interstitial C solute at the (111) twin interface in NiSi with the MnP structure, 0.88 solute atoms per nm² | LAK + Landauer transport (remark: the same calculation in r2SCAN missed its lab check on pure metals' clean boundaries; may not be converged) | change in specific resistance relative to the clean grain boundary: -0.090 fΩ m² | AR: 1.53 fΩ m² | mean reflection coefficient for electrons: 48.2 % | area-normalized Landauer conductance: 0.3143 ×10¹⁵ S/m²
fcc Cu Σ5 (310)[001] symmetric tilt grain boundary with Mn segregant, substituting for Cu, 4.95 solute atoms per nm² | PBEsol + Landauer transport (remark: the same calculation in r2SCAN missed its lab check on pure metals' clean boundaries; the functionals differ widely on the added resistance; what a magnetic solute adds depends strongly on the functional; may not be converged) | change in specific resistance relative to the clean grain boundary: 0.095 fΩ m² | AR: 0.246 fΩ m² | mean reflection coefficient for electrons: 22.0 % | area-normalized Landauer conductance: 0.8944 ×10¹⁵ S/m²
W in place of Ti at the (011) twin boundary in C54-phase TiSi2, 0.88 solute atoms per nm², with a the shortest axis and c the longest | PBEsol + Landauer transport (remark: the same calculation in r2SCAN missed its lab check on pure metals' clean boundaries; the solute hardly binds there; the solute's site lies off the boundary plane; may not be converged) | change in specific resistance relative to the clean grain boundary: 0.135 fΩ m² | AR: 0.918 fΩ m² | mean reflection coefficient for electrons: 36.0 % | area-normalized Landauer conductance: 0.3916 ×10¹⁵ S/m²
Si at the (10-11)[1-210] symmetric tilt grain boundary in hcp Ru, substituting for Ru, 1.52 solute atoms per nm² | PBEsol + Landauer transport (remark: the same calculation in r2SCAN missed its lab check on pure metals' clean boundaries; may not be converged) | change in specific resistance relative to the clean grain boundary: 0.174 fΩ m² | AR: 0.457 fΩ m² | mean reflection coefficient for electrons: 42.5 % | area-normalized Landauer conductance: 0.9295 ×10¹⁵ S/m²
S at the grain boundary of a Σ13 (431)[-111] symmetric tilt bicrystal of bcc Mo, interstitial, 3.95 solute atoms per nm² | PBEsol + Landauer transport (remark: the same calculation in r2SCAN missed its lab check on pure metals' clean boundaries; may not be converged) | change in specific resistance relative to the clean grain boundary: 0.155 fΩ m² | AR: 0.926 fΩ m² | mean reflection coefficient for electrons: 53.1 % | area-normalized Landauer conductance: 0.5741 ×10¹⁵ S/m²
interstitial B at the Σ7 (321)[-111] symmetric tilt grain boundary in CsCl-type RuAl, 1.0 solute atoms per nm² | PBEsol + Landauer transport (remark: the same calculation in r2SCAN missed its lab check on pure metals' clean boundaries; may not be converged) | change in specific resistance relative to the clean grain boundary: 0.020 fΩ m² | AR: 1.09 fΩ m² | mean reflection coefficient for electrons: 59.9 % | area-normalized Landauer conductance: 0.5487 ×10¹⁵ S/m²
fcc Ir Σ5 (310)[001] symmetric tilt grain boundary with C segregant, interstitial, 1.07 solute atoms per nm² | r²SCAN + Landauer transport (remark: this method missed its lab check on pure metals' clean boundaries; may not be converged) | change in specific resistance relative to the clean grain boundary: -0.011 fΩ m² | AR: 0.778 fΩ m² | mean reflection coefficient for electrons: 61.4 % | area-normalized Landauer conductance: 0.7891 ×10¹⁵ S/m²
Al at the Σ7 (321)[-111] symmetric tilt grain boundary in fcc Rh, substituting for Rh, 3.7 solute atoms per nm² | PBEsol + Landauer transport (remark: the same calculation in r2SCAN missed its lab check on pure metals' clean boundaries; the solute changed the boundary's structure; may not be converged) | change in specific resistance relative to the clean grain boundary: -0.006 fΩ m² | AR: 0.501 fΩ m² | mean reflection coefficient for electrons: 53.5 % | area-normalized Landauer conductance: 1.068 ×10¹⁵ S/m²